Calculated properties

crystal & system & theory & remark & result \\
\hline
one tin atom incorporated on the silicon sublattice of ScSi at 5.4 Å below the scandium-terminated (010) face & b > a > c & rev-vdW-DF2 & this method missed its lab check on pure metals; run without spin, though it may be magnetic & substitutional defect formation energy with chemical potentials from solid α-Sn and solid Si 0.98 eV \\
Ni substituting for one Si atom in the top layer of the Co/Si-terminated CoSi$_{2}$(110) surface & Ni moves off-site on relaxation & RPBE on rescaled rev-vdW-DF2 geometries & the same calculation in rev-vdW-DF2 missed its lab check on pure metals; metastable, as the impurity lies lower away from the site & substitution energy relative to bulk Si and ferromagnetic bulk Ni 0.40 eV; energy of segregation from the corresponding site 3.8 Å deep to this site (negative if favorable) -0.50 eV \\
Sn in place of one Si atom in the top plane of the Si/Ti-terminated TiSi(210) surface & axes b < c < a & rev-vdW-DF2 & this method missed its lab check on pure metals; run without spin, though it may be magnetic & substitutional defect formation energy with chemical potentials from solid α-Sn and solid Si 0.20 eV; energy of segregation from the corresponding site 5.0 Å deep to this site (negative if favorable) -1.69 eV \\
Al-doped W(100) (one substitutional dopant, site 3.1 Å below the surface) & - & rev-vdW-DF2 & this method missed its lab check on pure metals & formation energy of substitutional Al on the W site (referenced to the elemental solids) 0.03 eV; energy of segregation from the corresponding site 4.6 Å deep to this site (negative if favorable) -0.47 eV \\
one rhodium atom incorporated substitutionally on the titanium sublattice 1.3 Å beneath the C49-TiSi$_{2}$(021) surface terminated by silicon & setting with a < c < b & rev-vdW-DF2 & this method missed its lab check on pure metals; the real surface would probably be partly covered by its own adatoms & formation energy of substitutional Rh on the Ti site (referenced to the elemental solids) 1.03 eV; energy of segregation from the corresponding site 4.5 Å deep to this site (negative if favorable) -0.71 eV \\
Sb substituting for one Si atom 2.7 Å below the Si-terminated (10-11) surface of MoSi$_{2}$ in its hexagonal form & - & rev-vdW-DF2 & this method missed its lab check on pure metals & formation energy of substitutional Sb at the Si site relative to SbH$_{3}$(g) − 3/2 H$_{2}$(g) and Si(s) 0.40 eV; energy of segregation from the corresponding site 4.5 Å deep to this site (negative if favorable) -0.24 eV \\
Nb_Si defect 3.3 Å beneath the Ni/Si-terminated (010) surface of NiSi & indices refer to a cell with b < a < c & RPBE on rescaled rev-vdW-DF2 geometries & the same calculation in rev-vdW-DF2 missed its lab check on pure metals & formation energy of substitutional Nb on the Si site (referenced to the elemental solids) 1.23 eV; energy of segregation from the corresponding site 5.0 Å deep to this site (negative if favorable) -0.62 eV \\
substitutional B on the W site in amorphous W$_{50}$Si$_{20}$N$_{30}$ & site average & r²SCAN & not checked against measurements; a learned potential made the glass; the glass settled further at some sites & formation energy of the substitutional atom, bulk B and W references 0.56 eV \\
Nb-doped Cu(110) (one substitutional dopant, site 1.2 Å below the surface) & - & BEEF-vdW on rescaled rev-vdW-DF2 geometries & the same calculation in rev-vdW-DF2 missed its lab check on pure metals & formation energy of substitutional Nb on the Cu site (referenced to the elemental solids) 1.21 eV; energy of segregation from the corresponding site 3.7 Å deep to this site (negative if favorable) 0.00 eV \\
Re on Zr's site in amorphous Ni50Zr50 & mean over sites & r²SCAN & not checked against measurements; a learned potential made the glass; only 2 sites gave a value & formation energy of the substitutional atom, bulk Re and Zr references 0.61 eV \\
Mg_Ti defect 1.1 Å beneath the Si/Ti-terminated (0001) surface of Ti$_{5}$Si$_{3}$ & - & RPBE on rescaled rev-vdW-DF2 geometries & the same calculation in rev-vdW-DF2 missed its lab check on pure metals & formation energy of substitutional Mg on the Ti site (referenced to the elemental solids) 1.57 eV; energy of segregation from the corresponding site 3.8 Å deep to this site (negative if favorable) -0.04 eV \\
substitutional Sb on the Ta site in amorphous TaB$_{2}$ & site average & RPBE on r²SCAN geometries & not checked against measurements; a learned potential made the glass & formation energy of the substitutional atom, bulk Sb and Ta references 5.08 eV \\
substitutional Nb at a lattice site 4.0 Å below the ferromagnetic Co(0001) surface & - & BEEF-vdW on rescaled rev-vdW-DF2 geometries & the same calculation in rev-vdW-DF2 missed its lab check on pure metals & substitution energy of Nb for Co relative to solid Nb and ferromagnetic bulk Co 0.32 eV \\
substitutional Sb on the Ru site in amorphous Ru$_{50}$Zr$_{50}$ & site average & RPBE on r²SCAN geometries & not checked against measurements; a learned potential made the glass & formation energy of the substitutional atom, bulk Sb and Ru references -0.32 eV \\
W in place of one Ta atom 0.9 Å below the N-terminated ε-TaN(10-11) surface & - & BEEF-vdW on rescaled rev-vdW-DF2 geometries & the same calculation in rev-vdW-DF2 missed its lab check on pure metals & formation energy of substitutional W on the Ta site (referenced to the elemental solids) 1.46 eV; energy of segregation from the corresponding site 3.3 Å deep to this site (negative if favorable) 0.01 eV \\
substitutional Ge on the Zr site in amorphous Ru$_{50}$Zr$_{50}$ & site average & RPBE on r²SCAN geometries & not checked against measurements; a learned potential made the glass; only 1 site gave a value & formation energy of the substitutional atom, bulk Ge and Zr references 0.79 eV \\
Al/Ru-terminated RuAl(110) with one Al atom 4.2 Å below the surface replaced by Sb & - & rev-vdW-DF2 & this method missed its lab check on pure metals & formation energy of substitutional Sb at the Al site relative to SbH$_{3}$(g) − 3/2 H$_{2}$(g) and Al(s) -0.36 eV \\
Co-substituted Ru(10-10) (one host atom replaced in the top layer) & - & rev-vdW-DF2 & this method missed its lab check on pure metals; its moment differs between functionals, so its structure may too & substitution energy relative to bulk Ru and ferromagnetic bulk Co -0.11 eV \\
substitutional Pd on the W site in amorphous Ta$_{40}$W$_{35}$Si$_{25}$ & site average & RPBE on r²SCAN geometries & not checked against measurements; a learned potential made the glass; only 2 sites gave a value & formation energy of the substitutional atom, bulk Pd and W references -0.55 eV \\
substitutional V on the Ta site in amorphous Ta$_{2}$N & site average & PBEsol on r²SCAN geometries & not checked against measurements; a learned potential made the glass & formation energy of the substitutional atom, bulk V and Ta references -0.14 eV \\
Sc-doped Rh(100) (one substitutional dopant, site 1.8 Å below the surface) & - & RPBE on rescaled rev-vdW-DF2 geometries & the same calculation in rev-vdW-DF2 missed its lab check on pure metals & formation energy of substitutional Sc on the Rh site (referenced to the elemental solids) -2.16 eV; energy of segregation from the corresponding site 3.7 Å deep to this site (negative if favorable) -0.33 eV \\
substitutional Ag replacing one Ti atom at a depth of 0.2 Å beneath the TiN(100) surface & Ag moves off-site on relaxation & rev-vdW-DF2 & this method missed its lab check on pure metals & formation energy of substitutional Ag on the Ti site (referenced to the elemental solids) 4.77 eV; energy of segregation from the corresponding site 4.2 Å deep to this site (negative if favorable) -2.13 eV \\
Zr in place of one Co atom 4.3 Å below the Co/Si-terminated CoSi(100) surface & - & rev-vdW-DF2 & this method missed its lab check on pure metals; the clean slab may be magnetic & substitution energy of Zr for Co relative to solid Zr and ferromagnetic bulk Co 2.88 eV \\
substitutional B on the Zr site in amorphous ZrB$_{2}$ & site average & RPBE on r²SCAN geometries & not checked against measurements; a learned potential made the glass & formation energy of the substitutional atom, bulk B and Zr references 3.38 eV \\